Formula, Symmetry, Theory, Remark, E_form [eV per atom]
ordered BCl1.5I1.5, P-6, optPBE-vdW, -, -0.75
ordered In0.125Ga0.5Al0.375Sb, R3m, DFT (LDA), doubtful: it includes the strain energy of another functional's geometry, -0.10
HgMgZnS3, Cm, MACE-MPA-0 (machine-learned potential), -, -0.77
SrIn2O4, Cmcm, DFT (PBEsol), -, -2.01
ordered BaMg0.25Zn0.75Ge, I-42m, DFT (PBEsol), -, -0.52
Lu2NO, R-3m, BEEF-vdW, -, -2.30
BiSbTe3, Cm, DFT (LDA), doubtful: it includes the strain energy of another functional's geometry, -0.12
MoNi3, Pm-3n, LAK, doubtful: it includes the strain energy of another functional's geometry, 0.13
IrRh7, Fm-3m, DFT (PBEsol), -, -0.01
GaAlB3N5, R3m, SevenNet-l3i5 (machine-learned potential), -, -0.75
RuTaO4, I41md, DFT (PBEsol), doubtful, -2.04
Sr6SnPbNF, F-43m, SevenNet-0 (machine-learned potential), -, -1.13
Ti6Al3CN2, C2/m, optB88-vdW, doubtful: it includes the strain energy of another functional's geometry, -1.08
Au3PSSe3, Cm, r2SCAN+D4+SOC, -, 0.03
MgTiSe3, R-3, DFT (r2SCAN), -, -1.28
MgZrO3, R3c, MS-B86bl, -, -3.05
K2HSCl, P21/m, revTPSS, doubtful: it includes the strain energy of another functional's geometry, -1.25
TiSiC2, Pmn21, DFT (PBEsol), -, -0.10
ordered RuAl0.75Ga0.25, Im-3m, DFT (LDA), -, -0.55
TaNi2Si2, I4/mmm, r2SCAN+rVV10, -, -0.53
ScLa, P4/nmm, hybrid DFT (HSE06), doubtful: it includes the strain energy of another functional's geometry, 0.13
Na3Mg2BiO6, C2/m, MACE-MPA-0 (machine-learned potential), -, -1.95
Ga2AlBN4, P-42m, SCAN+rVV10, -, -0.92
TiNb3Al4, Pm, hybrid DFT (HSE06), -, -0.37